Computed values

[DFT-PBEsol] La3YSc2O6 (lanthanum yttrium scandium oxide) in C2/m, +0.5% axial strain in the [001] direction: mean density of states in a window of roughly ±0.4 eV centred on EF = 0.337 states/eV per atom, energy difference ΔE with respect to the unstrained lattice = 0.203 meV atom⁻¹, stress along the uniaxial loading direction (positive for tension) = 0.695 GPa
[vdW-DF3-opt2] BaTa4C6 (barium tantalum carbide) in P4/mmm: mean density of states in a window of roughly ±0.4 eV centred on EF = 0.546 states/eV per atom
[TASK] W6Os7 in R-3m: mean density of states in a window of roughly ±0.4 eV centred on EF = 0.756 states/eV per atom
[DFT (r2SCAN)] Fe5Ge2 (iron germanide) in Ibam, biaxially strained by -2% in the (001) plane (remark: doubtful: it relaxed to a cell whose proportions differ from the given one's by over 8%): mean density of states in a window of roughly ±0.4 eV centred on EF = 0.603 states/eV per atom, spin polarisation of the electronic states near the Fermi level = -39.03 %, largest local magnetic moment (spin contribution) = 2.796 μ_B, energy difference ΔE with respect to the unstrained lattice = 8.351 meV atom⁻¹, average in-plane stress (tensile positive) = -4.519 GPa
[DFT-PBEsol] TiTaMn4 intermetallic in P-3m1: mean density of states in a window of roughly ±0.4 eV centred on EF = 1.368 states/eV per atom, spin polarisation of the electronic states near the Fermi level = 0.81 %, largest local magnetic moment (spin contribution) = 0.354 μ_B
[BEEF-vdW] NbSe2 in P63mc: mean density of states in a window of roughly ±0.4 eV centred on EF = 0.746 states/eV per atom
[DFT (r2SCAN)] Sr3Pd3Ga2Sn intermetallic in Ima2: mean density of states in a window of roughly ±0.4 eV centred on EF = 0.462 states/eV per atom, energy relative to the Amm2 ordering = 1.873 meV atom⁻¹
[HISS] Nb3Mo13 intermetallic in Amm2: mean density of states in a window of roughly ±0.4 eV centred on EF = 0.405 states/eV per atom
[vdW-DF-C09] NbWMn4 intermetallic in P-3m1 (remark: doubtful: the average over energy may be far from the value at the Fermi level itself, and can even change the other way): mean density of states in a window of roughly ±0.4 eV centred on EF = 1.381 states/eV per atom
[r2SCAN+rVV10] NbW3S3Se5 in P3m1: mean density of states in a window of roughly ±0.4 eV centred on EF = 0.243 states/eV per atom
[MS-PBEl] PrAg7O12 (praseodymium silver oxide) in Im-3, +2.25% axial strain in the [110] direction: mean density of states in a window of roughly ±0.4 eV centred on EF = 0.304 states/eV per atom
[r2SCAN+SOC] RuAl2 intermetallic in Pnma: mean density of states in a window of roughly ±0.4 eV centred on EF = 0.361 states/eV per atom, total-energy difference E − E_Fddd = 95.92 meV atom⁻¹